1. germanium vacancy close to the Ge(001)/HfO2 interface, on the Ge side, 4.7 Å from interface 1 (HfO2 on the top (001) face of Ge), site with 4 Ge nearest neighbors: hybrid DFT (HSE06) (remark: one site in one model; one charge is only metastable; not converged with the cell's size; this method missed its lab check) defect level (-2/-3) above EV of germanium 0.74 eV, trap level depth Ec − Et for the -2/-3 transition, relative to Ec of germanium -0.07 eV, (-2/-3) charge transition level above the a-HfO2 VBM 2.57 eV, (-2/-3) charge transition level below the CBM of amorphous HfO2 2.98 eV, defect level (-3/-4) above EV of germanium 1.02 eV, trap level depth Ec − Et for the -3/-4 transition, relative to Ec of germanium -0.36 eV
2. interstitial H near the Ge(111)/GeO2 interface, on the a-GeO2 side, 1.5 Å from interface 1, bonds to O: 1 at charge +1, 1 at charge -1: TASK (remark: one site in one model; the H stays a proton, with its electrons on the stack's own atoms; the same calculation in HSE06 missed its lab check) defect level (+1/0) above EV of germanium 0.22 eV, defect level (0/-1) above EV of germanium 0.65 eV
3. interstitial H near the Ge(001)/Al2O3 interface, 0.7 Å into the amorphous Al2O3 from interface 1, the upper (001) face of Ge against Al2O3, bonded to 1 O at charge +1, bonded to 1 O at charge -1: HISS (remark: one site in one model; includes a wider rearrangement of the stack; the H stays a proton, with its electrons on the stack's own atoms; its depth differs with its charge; the same calculation in HSE06 missed its lab check) defect level (+1/-1) above EV of germanium 0.58 eV